Q: What does HSE06 on r²SCAN geometries give for an In atom (bonded to 5 O; 3.01 Å from the defect) at interstitial H (charge -1; as a hydroxyl; nearest metals In at 2.5 Å, In at 2.7 Å, Ga at 2.9 Å, In at 3.0 Å and Ga at 3.0 Å) in low-density a-InGaZnO4 (ρ = 5.53 g/cm³) (remark: such values missed their lab check, which had only other elements; a learned potential made the glass; it may ionize in a larger cell; metals trap two of the electrons, and in HSE06 such forms are almost never as stable as charge +1)?
A: The quadrupole coupling C_Q of ¹¹⁵In is 191 MHz.